DFT results

We ran r²SCAN on HSE06 geometries on an Y–F defect pair (Y_{Hf}–F_{O}) in monoclinic hafnium dioxide (charge -1, spin 1/2, on the O site with 3 Hf at a mean 2.08 Å, about C1 symmetry, nucleus: Hf with 6 O at 2.07 to 2.27 Å and 1 F at 2.16 Å, with the most spin) (remark: hardly checked against measurements for such a metal; the orbital term is left out, and may be large; the isotropic part lacks core polarization) and found that its ¹⁷⁷Hf isotropic hyperfine parameter a_iso is -12.0 MHz and its axial part (A∥ − A_iso)/2 of the ¹⁷⁷Hf hyperfine tensor is 5.58 MHz.